{"compound": "LaYMn4Si4", "space_group": "P4/mmm", "method": "r2SCAN+DMFT at 600 K with a fixed double counting", "daylight transmittance of a metal's 10 nm film by DMFT [%]": 29, "paramagnet's gap in DMFT's optics [eV]": 0.0, "weight of the conductivity under 0.5 eV by DMFT, as a share of the bands' [%]": 59, "absorption coefficient at 5000 nm by DMFT [per μm]": 18.7, "reflectance at 5000 nm by DMFT [%]": 76, "solar absorptance of a flat surface by DMFT [%]": 48.4}
{"compound": "orthorhombic La2Pd2Al", "space_group": "Immm", "system": "(110) slab", "method": "r2SCAN", "work function [eV]": 2.54}
{"compound": "tetragonal CuZn2AlSe4", "space_group": "I-42m", "system": "(102) slab", "method": "r2SCAN", "surface energy [J/m²]": 0.49}
{"compound": "tetragonal NaPt3Be2", "space_group": "P4/mmm", "system": "spin-orbit: if heavy", "method": "the Boltzmann equation for a metal (on r2SCAN's electron-phonon coupling, with PBEsol's spin-orbit correction)", "phonon-limited resistivity at 300 K in r2SCAN, with any correction for spin-orbit coupling [μΩ cm]": 6.22, "phonon-limited resistivity at 300 K along the best direction [μΩ cm]": 4.83, "ratio of the highest to the lowest resistivity by direction": 3.03, "mean free path of electrons at 300 K in r2SCAN, with any correction for spin-orbit coupling [nm]": 19.8, "Drude lifetime of the electrons at 300 K in r2SCAN, with any correction for spin-orbit coupling [fs]": 19.6, "resistivity at 300 K of a square wire 8 nm wide in r2SCAN, with any correction for spin-orbit coupling [μΩ cm]": 14.9}
{"compound": "monoclinic LaAs2", "space_group": "P21/c", "method": "HSE06", "energy of formation [eV per atom]": -1.21}
{"compound": "monoclinic CaMg2F6", "space_group": "C2/m", "method": "r2SCAN", "lattice thermal conductivity in its best direction at 300 K by the Boltzmann equation in r2SCAN [W/(m K)]": 6.56}
{"compound": "rhombohedral ordered MgSe0.5S0.5", "space_group": "R3m", "system": "(01-18) slab", "method": "r2SCAN", "surface energy [J/m²]": 0.59}
{"compound": "orthorhombic ordered CdTe0.75Se0.25", "space_group": "Pmm2", "method": "r2SCAN", "shear modulus [GPa]": 14, "Young's modulus [GPa]": 39}